First-principles data

- GaN (P63mc), brittle cleavage along a (10-10) sheet of Y solutes occupying Ga lattice sites, wurtzite structure, 1.51 Y per nm² or 1 per 4 primitive cells of the plane, neutral cell, cut between atomic planes 1.84 Å apart, with Ga and N outermost on both sides: r²SCAN energy per unit area to pull the two halves far apart without relaxation 4.547 J/m²
- Ir (Fm-3m), brittle cleavage along a (111) sheet of Ca solutes occupying Ir lattice sites, 3.91 Ca per nm² or 1 per 4 primitive cells of the plane, neutral cell, cut between atomic planes 2.22 Å apart: r²SCAN energy per unit area to pull the two halves far apart without relaxation 4.763 J/m²